Calculated properties

RbNa2Ge2Br7 [Imm2] was studied in HSE, where its computed band gap equals 1.89 eV. Pt2Si [P-62m] was studied in r²SCAN, where its absorption of a small sphere in water (400 to 700 nm) equals 12 μm²/μm³ and its absorption of a small sphere in water (700 to 1350 nm) equals 3.3 μm²/μm³. C14H11EuN2O11 [P-1] was studied in r2SCAN+rVV10, where its formation energy equals -0.77 eV/atom. Within r²SCAN, Sr3Cu2As4 [C2/m] is found to have a nearest neighbours (Cu–As) of 2.36 Å and a nearest neighbours (Sr–As) of 3.14 Å. Within r2SCAN+rVV10, Pt3Au3Te8 [R-3m] is found to have a resistivity times mean free path along worst axis of 32.9 ×10⁻¹⁶ Ω m². Within r²SCAN, Sr4Ni3C5 [C2/m] (remark: metallic, and in good metals electrons carry most of the heat) is found to have a bulk over shear modulus of 2.51, a longitudinal sound speed of 4.97 km/s, a transverse sound speed of 2.54 km/s, a mean sound speed of 2.84 km/s, a Debye temperature of 325 K and a minimum lattice thermal conductivity of 0.82 W/(m K). YPSe2S2 [P-1] was studied in r2SCAN with spin–orbit coupling, where its valence spin splitting equals 0.00 meV, its valence spin splitting coefficient α equals 0.00 eV Å, its conduction spin splitting equals 0.00 meV and its conduction spin splitting coefficient α equals 0.00 eV Å. Cu2MnCl5 [Cm] was studied in r2SCAN+U+rVV10, where its field gradient Vzz (Cu) equals -7.21 ×10²¹ V/m², its field gradient's asymmetry (Cu) equals 0.39, its quadrupole coupling size (Cu) equals 38.3 MHz, its highest NQR line (Cu) equals 19.7 MHz, its field gradient Vzz (Mn) equals -2.28 ×10²¹ V/m² and its field gradient's asymmetry (Mn) equals 0.25. Within r²SCAN, NiAs-type beryllium selenide is found to have an energy above hull of 565 meV/atom, a cohesive energy of 3.54 eV/atom and a density of 4.92 g/cm³. When BeSe (F-43m) is measured, the cohesive energy is 725 kJ/mol (heats of formation). When BeSe (sphalerite, F-43m) is measured, the density is 4.315 g/cm³. YSc2MgPd4 [R-3m] was studied in r²SCAN, where its permittivity at 633 nm (ε1) equals -5.2 and its permittivity at 633 nm (ε2) equals 6.3. HfZrTiAl [I-4m2] was studied in r²SCAN, where its states at the Fermi level per eV per atom of its element (Hf 5d) equals 1.11, its states at the Fermi level per eV per atom of its element (Zr 4d) equals 0.85, its states at the Fermi level per eV per atom of its element (Ti 3d) equals 1.70 and its states at the Fermi level per eV per atom of its element (Al 3p) equals 0.43. RbGd(NH2)4 [C2/c] was studied in r²SCAN, where its volume equals 11.9 Å³/atom.